DFT-PBEsol predicts that the tantalum tungsten niobium carbide TaW2NbC3 (Cm, no. 8) has an average distance d_avg from W to the 3 nearest atoms of 2.138 Å. DFT-PBEsol gives TiNb5CrWC4 (Pm, no. 6) an average distance d_avg from W to the 3 nearest atoms of 2.117 Å and an average distance d_avg from Cr to the 3 nearest atoms of 2.001 Å.